Calculated properties

r²SCAN+rVV10 predicts that YGaS3 (space group Ama2) has a density of 3.34 g/cc, an E_hull (compound itself excluded from the hull) of 63 meV/atom and a crystal binding energy relative to isolated atoms of 4.89 eV atom⁻¹. r2SCAN predicts that tristrontium aluminate (space group R32) has a density of 4.07 g/cc, an E_hull (compound itself excluded from the hull) of 17 meV/atom and a crystal binding energy relative to isolated atoms of 5.88 eV atom⁻¹. r2SCAN predicts that 10H-SiC (space group P3m1) has a density of 3.23 g/cc, an E_hull (compound itself excluded from the hull) of -294 meV/atom and a crystal binding energy relative to isolated atoms of 6.44 eV atom⁻¹. Measurements on SiC (mixed 4H and 6H, P63mc) find a density of 3.21 g/cm³ (ceramic, sintered with 1.5 wt% C added, about 0.6 wt% O in powder). Measurements on SiC (zincblende, F-43m) find a cohesive energy of 6.15 eV per atom. r2SCAN gives Sc3Co2Ga9 (space group Immm) a density of 6.63 g/cc, an E_hull (compound itself excluded from the hull) of 32 meV/atom, a crystal binding energy relative to isolated atoms of 3.85 eV atom⁻¹ and a DOS at the Fermi level of 0.19 per eV per atom.